DFT results

Compound; Space group; System; Functional; Result
ruthenium (Ru); No. 194; Mn impurity on the (0001) surface, unreconstructed vicinal (01-19) surface, close-packed A-type step (square microfacet), alternating A and B steps, average terrace width 10.5 Å, one Mn per 8.1 Å of step length, Mn adatom at an hcp hollow site on the terrace; RPBE on rescaled PBEsol geometries; atomic magnetic moment of manganese 3.8 μ_B
niobium monocarbide (NbC); No. 225; Mn_i; RPBE on r²SCAN geometries; atomic magnetic moment of manganese 0.95 μ_B
aluminum (Al); No. 225; substitutional Mn-Ti pair (both on Al sites), AFM pair configuration, d = 2.89 Å vs 2.82 Å on the ideal lattice, 4 host neighbors in common, 108-site cell; r²SCAN; "atomic magnetic moment of manganese 3.26 μ_B; atomic magnetic moment of titanium 0.36 μ_B"
molybdenum monocarbide (MoC); No. 187; Mn diffusion by exchange with a vacancy, Mo-site substitutional–vacancy pair, vacancy also on the Mo site; optB86b-vdW on r²SCAN geometries; transition-state manganese magnetic moment 0.98 μ_B